Task: estimate the r2SCAN on HSE06 geometries result for the Ga-vacancy pair (Ga_Hf–V_O) in HfZrO4 (HZO) [Pc] (polar orthorhombic phase, Hf and Zr in alternate (001) planes, charge -2, spin 1/2, on the O site with 2 Hf and 1 Zr at a mean 2.11 Å, about C1 symmetry, nucleus: O with 1 Hf at 2.02 Å, 1 Ga at 2.04 Å and 1 Zr at 2.15 Å, 4.19 Å from the atom with the most spin) (remark: in a test radical the isotropic part was over 25% off the all-electron value).
Answer: isotropic ¹⁷O hyperfine coupling a -18.5 MHz and axial ¹⁷O hyperfine coupling b (A∥ = a + 2b) -2.01 MHz

Q: What does r2SCAN on HSE06 geometries give for Co on the Zr site (Co_Zr) in monoclinic zirconia [P21/c] (charge 0, spin 5/2, about C1 symmetry, nucleus: O with 1 Co at 2.06 Å and 3 Zr at 2.13 to 2.24 Å, 2.06 Å from the atom with the most spin) (remark: in a test radical the isotropic part was over 25% off the all-electron value)?
A: The isotropic ¹⁷O hyperfine coupling a is -11.7 MHz and the axial ¹⁷O hyperfine coupling b (A∥ = a + 2b) is -2.94 MHz.

Q: What does r2SCAN on HSE06 geometries give for the Sn-Zr pair (Sn_Hf–Zr_Hf) in monoclinic hafnium oxide (charge -1, spin 1/2, about C1 symmetry, nucleus: O with 2 Hf at 2.01 to 2.10 Å and 1 Sn at 2.07 Å, 2.07 Å from the atom with the most spin) (remark: this charge is never the stable one; in a test radical the isotropic part was over 25% off the all-electron value)?
A: The isotropic ¹⁷O hyperfine coupling a is -63.2 MHz and the axial ¹⁷O hyperfine coupling b (A∥ = a + 2b) is -9.29 MHz.

Task: estimate the PBEsol on HSE06 geometries result for Na on the Mg site (Na_Mg) in rock-salt magnesium oxide (charge 0, spin 1/2, about Cs symmetry, nucleus: O with 5 Mg at 2.13 to 2.17 Å and 1 Na at 2.23 Å, with the most spin) (remark: HSE06, which gave the structure, may spread the hole too far; its structure isn't quite that of the measured centre).
Answer: isotropic ¹⁷O hyperfine coupling a -7.76 MHz, axial ¹⁷O hyperfine coupling b (A∥ = a + 2b) -35.8 MHz, quadrupole coupling eQVzz/h of ¹⁷O -3.66 MHz and net spin on the atom (in its Voronoi cell) 0.246 electrons